First-principles data

Formula, Space group, System, Functional, Remark, Result
tetragonal PbTiO3, P4mm, "C on O's site, on the 2c site with 2 Ti neighbours at a mean 1.97 Å", DFT (r2SCAN), -, "shortest C–O separation, defect charge +4 1.29 Å; off-center displacement of C (charge state +4) 0.91 Å; shortest C–Ti separation, defect charge -2 1.96 Å; off-center displacement of C (charge state -2) 0.13 Å"
cubic Y2O3, Ia-3, "C-for-Y substitution (C_Y), 24d site, 6-fold O coordination, mean distance 2.28 Å", hybrid DFT (HSE06), -, "shortest C–O separation, defect charge +1 1.28 Å; off-center displacement of C (charge state +1) 1.22 Å; shortest C–O separation, defect charge -1 1.30 Å; off-center displacement of C (charge state -1) 1.77 Å; shortest C–O separation, defect charge -2 1.39 Å; off-center displacement of C (charge state -2) 1.94 Å"
ZrO2, P42/nmc, C-for-Zr substitution (C_Zr), hybrid DFT (HSE06), -, "shortest C–O separation, defect charge -4 1.41 Å; off-center displacement of C (charge state -4) 2.18 Å"
wurtzite ZnO, -, C-for-O substitution (C_O), DFT (r2SCAN), -, "shortest C–O separation, defect charge +4 1.16 Å; off-center displacement of C (charge state +4) 1.25 Å; shortest C–O separation, defect charge +3 1.22 Å; off-center displacement of C (charge state +3) 1.34 Å; shortest C–Zn separation, defect charge +1 2.05 Å; off-center displacement of C (charge state +1) 0.01 Å"
Pb2ZrTiO6, R3m, C on Zr's site, DFT (r2SCAN), this charge state isn't settled, "shortest C–O separation, defect charge +1 1.29 Å; off-center displacement of C (charge state +1) 1.00 Å; shortest C–O separation, defect charge 0 1.29 Å; off-center displacement of C (charge state 0) 0.96 Å; shortest C–O separation, defect charge -2 1.29 Å; off-center displacement of C (charge state -2) 0.56 Å"
anatase (TiO2), -, C at an interstitial site (C_i), hybrid DFT (HSE06), this charge state isn't settled, "shortest C–O separation, defect charge +4 1.27 Å; shortest C–O separation, defect charge +3 1.27 Å"
C-type Dy2O3, -, C at an interstitial site (C_i), hybrid DFT (HSE06), -, "shortest C–O separation, defect charge +4 1.28 Å; shortest C–O separation, defect charge +2 1.31 Å; shortest C–O separation, defect charge +1 1.41 Å; shortest C–O separation, defect charge -1 1.38 Å; shortest C–O separation, defect charge -2 1.51 Å"
HfSiO4, I41/amd, C on Si's site, DFT (r2SCAN), -, "shortest C–O separation, defect charge -2 1.40 Å; off-center displacement of C (charge state -2) 1.23 Å"
ferroelectric TaLiO3, R3c, C at an interstitial site (C_i), DFT (r2SCAN), -, "shortest C–O separation, defect charge +4 1.28 Å; shortest C–O separation, defect charge +2 1.43 Å; shortest C–O separation, defect charge 0 1.27 Å; shortest C–O separation, defect charge -1 1.34 Å; shortest C–O separation, defect charge -2 1.36 Å"
tetragonal BaTiO3, P4mm, C on Ba's site, DD-RSH-CAM, the perfect host is probably unstable at 0 K, "shortest C–O separation, defect charge +2 1.26 Å; off-center displacement of C (charge state +2) 1.71 Å; shortest C–O separation, defect charge 0 1.34 Å; off-center displacement of C (charge state 0) 1.34 Å"
SnZn2O4, P4122, "C-for-Zn substitution (C_Zn), Wyckoff 4a site, 6-fold coordinated by O, mean neighbour distance 2.13 Å", DFT (r2SCAN), -, "shortest C–O separation, defect charge +2 1.30 Å; off-center displacement of C (charge state +2) 0.99 Å"
WO3, P21/c, C at an interstitial site (C_i), DD-RSH-CAM, this charge state isn't settled, "shortest C–O separation, defect charge +4 1.25 Å; shortest C–O separation, defect charge +3 1.25 Å"
ferroelectric NbLiO3, -, C at an interstitial site (C_i), DFT (r2SCAN), this charge state isn't settled, "shortest C–O separation, defect charge +4 1.28 Å; shortest C–O separation, defect charge +3 1.30 Å; shortest C–O separation, defect charge +2 1.42 Å; shortest C–O separation, defect charge 0 1.38 Å"
normal spinel Al2MgO4, -, C-for-Al substitution (C_Al), DD-RSH-CAM, -, "shortest C–O separation, defect charge +1 1.26 Å; off-center displacement of C (charge state +1) 1.10 Å; shortest C–O separation, defect charge 0 1.35 Å; off-center displacement of C (charge state 0) 0.76 Å; shortest C–O separation, defect charge -1 1.27 Å; off-center displacement of C (charge state -1) 1.48 Å"
ordered Hf0.5Zr0.5O2, P21, "C-for-Hf substitution (C_Hf), alloy with ordered site occupancies", DD-RSH-CAM, -, "shortest C–O separation, defect charge +1 1.26 Å; off-center displacement of C (charge state +1) 1.29 Å; shortest C–O separation, defect charge 0 1.26 Å; off-center displacement of C (charge state 0) 1.29 Å; shortest C–O separation, defect charge -2 1.29 Å; off-center displacement of C (charge state -2) 1.65 Å"
alpha-SnO, P4/nmm, C-for-Sn substitution (C_Sn), r²SCAN+rVV10, -, "shortest C–O separation, defect charge 0 1.32 Å; off-center displacement of C (charge state 0) 1.00 Å"
hexagonal La2O3, P-3m1, C at an interstitial site (C_i), DFT (r2SCAN), -, "shortest C–O separation, defect charge +4 1.29 Å; shortest C–O separation, defect charge 0 1.30 Å; shortest C–O separation, defect charge -1 1.37 Å; shortest C–O separation, defect charge -2 1.39 Å"
yttrium aluminum garnet (Al5Y3O12), -, C-for-Y substitution (C_Y), DD-RSH-CAM, -, "shortest C–O separation, defect charge -2 1.26 Å; off-center displacement of C (charge state -2) 1.21 Å; shortest C–O separation, defect charge -3 1.40 Å; off-center displacement of C (charge state -3) 1.26 Å"
alpha-quartz GeO2, -, C-for-O substitution (C_O), DD-RSH-CAM, this charge state isn't settled, "shortest C–O separation, defect charge +4 1.11 Å; off-center displacement of C (charge state +4) 1.13 Å; shortest C–O separation, defect charge +2 1.18 Å; off-center displacement of C (charge state +2) 0.43 Å; shortest C–O separation, defect charge 0 1.19 Å; off-center displacement of C (charge state 0) 0.36 Å"
bixbyite Sc2O3, -, C-for-O substitution (C_O), DFT (r2SCAN), this charge state isn't settled, "shortest C–O separation, defect charge +4 1.31 Å; off-center displacement of C (charge state +4) 2.04 Å; shortest C–O separation, defect charge +3 1.41 Å; off-center displacement of C (charge state +3) 1.96 Å; shortest C–O separation, defect charge +2 1.34 Å; off-center displacement of C (charge state +2) 0.94 Å"
α-Al2O3, R-3c, C-for-O substitution (C_O), DD-RSH-CAM, -, "shortest C–O separation, defect charge +4 1.30 Å; off-center displacement of C (charge state +4) 1.42 Å; shortest C–Al separation, defect charge 0 1.94 Å; off-center displacement of C (charge state 0) 0.11 Å; shortest C–Al separation, defect charge -1 1.89 Å; off-center displacement of C (charge state -1) 0.03 Å"
rhombohedral YOF, R-3m, C on O's site, DFT (r2SCAN), -, "shortest C–O separation, defect charge +1 1.45 Å; off-center displacement of C (charge state +1) 0.39 Å"
HfO2, Pca21, "C on O's site, on the 4a site with 4 Hf + 3 O neighbours at a mean 2.33 Å", DFT (r2SCAN), this charge state isn't settled, "shortest C–O separation, defect charge +6 1.38 Å; off-center displacement of C (charge state +6) 1.87 Å; shortest C–O separation, defect charge +4 1.42 Å; off-center displacement of C (charge state +4) 1.41 Å; shortest C–O separation, defect charge +3 1.40 Å; off-center displacement of C (charge state +3) 1.53 Å"
Cu2O, Pn-3m, C-for-O substitution (C_O), DFT (r2SCAN), -, "shortest C–O separation, defect charge +2 1.28 Å; off-center displacement of C (charge state +2) 0.66 Å; shortest C–O separation, defect charge +1 1.30 Å; off-center displacement of C (charge state +1) 0.60 Å; shortest C–Cu separation, defect charge -1 1.81 Å; off-center displacement of C (charge state -1) 0.33 Å"
B-Nb2O5, C2/c, C on Nb's site, hybrid DFT (HSE06), -, "shortest C–O separation, defect charge +3 1.27 Å; off-center displacement of C (charge state +3) 1.60 Å; shortest C–O separation, defect charge -1 1.23 Å; off-center displacement of C (charge state -1) 1.17 Å"
beta-Ga2O3, C2/m, interstitial C, hybrid DFT (HSE06), -, "shortest C–O separation, defect charge +4 1.24 Å; shortest C–O separation, defect charge +2 1.25 Å; shortest C–O separation, defect charge 0 1.25 Å"